Task: estimate the r2SCAN+rVV10 result for CuInN4SiSn2 (P2_1/c, monoclinic).
Answer: calculated direct band gap 1.27 eV

Q: What does HSE06 give for LaTh2As3Te (P212121)?
A: The calculated direct band gap is 0.70 eV and the calculated band gap in the presence of spin-orbit coupling is 0.47 eV.

Q: What does r2SCAN+rVV10 give for BeS3V (C222_1, orthorhombic)?
A: The calculated direct band gap is 0.97 eV.

Q: What does r2SCAN+U give for CuMnO3 (P1, triclinic)?
A: The calculated direct band gap is 0.61 eV.